Simulation summary

At the HSE06 level, phosphorus incorporated on the selenium sublattice in GeAsSe (space group C2/m, monoclinic) shows a charge-state transition level (0/−) referenced to the VBM of 0.86 eV and a charge-state transition level (0/−) under the CBM of 0.22 eV.
According to r²SCAN with HSE06 band edges, a magnesium-on-vanadium antisite defect in alpha-Mg₂V₂O₇ (4e site (0.36, 0.74, 0.03)) has a charge-state transition level (+/0) referenced to the VBM of 2.81 eV.
At the r²SCAN with HSE06 band edges level, F on S's site in Y3ONS2 (space group C2/m) (site 4i at 0.22 0 0.15) (remark: further charges may be stable) shows a charge-state transition level (+/0) referenced to the VBM of 3.16 eV.
At the r²SCAN+rVV10 with HSE06 band edges level, Gd on Cd's site in CdZnTe2 (space group P3m1) (remark: 4f levels left out) shows a charge-state transition level (+/0) referenced to the VBM of 1.67 eV and a charge-state transition level (+/0) under the CBM of 0.02 eV.
At the HSE06 level, antimony incorporated on the tin sublattice in stannite Cu₂BeSnS₄ shows a charge-state transition level (+/0) referenced to the VBM of 0.34 eV, a charge-state transition level (+/0) under the CBM of 0.81 eV, a charge-state transition level (0/−) referenced to the VBM of 0.74 eV and a charge-state transition level (0/−) under the CBM of 0.41 eV.
According to HSE06, I on Te's site in Bi3SbTe6 (space group R-3m) (site 3a at 0 0 0) (remark: further charges may be stable) has a charge-state transition level (+/0) referenced to the VBM of 0.74 eV.
According to DD-RSH-CAM, a missing antimony atom in SrMgSbF (space group P4/nmm, tetragonal) has a charge-state transition level (2+/+) referenced to the VBM of 0.38 eV, a charge-state transition level (2+/+) under the CBM of 1.60 eV, a charge-state transition level (+/0) referenced to the VBM of 1.71 eV and a charge-state transition level (+/0) under the CBM of 0.27 eV.
According to HSE06, a zinc-on-tungsten antisite defect in ZnWN₂ (space group P6₃/mmc, hexagonal) has a charge-state transition level (−/2−) referenced to the VBM of 0.11 eV and a charge-state transition level (−/2−) under the CBM of 0.85 eV.
At the HSE06 level, interstitial H in Ag3Sn2Ge3P6 (space group I-43m) shows a charge-state transition level (+/−) referenced to the VBM of 0.23 eV and a charge-state transition level (+/−) under the CBM of 0.27 eV.
According to HSE06, chlorine incorporated on the oxygen sublattice in AuOF (space group R-3, rhombohedral) has a charge-state transition level (0/−) referenced to the VBM of 2.70 eV and a charge-state transition level (0/−) under the CBM of 0.52 eV.
At the r²SCAN with HSE06 band edges level, a uranium-on-thulium antisite defect in Tm₆UO₁₂ (space group R-3, rhombohedral) (remark: further charges may be stable; 4f levels left out) shows a charge-state transition level (2+/+) referenced to the VBM of 2.37 eV and a charge-state transition level (2+/+) under the CBM of 1.35 eV.
At the DD-RSH-CAM level, O on P's site in In2AsP (space group I-42d) shows a charge-state transition level (+/0) referenced to the VBM of 0.92 eV and a charge-state transition level (+/0) under the CBM of 0.05 eV.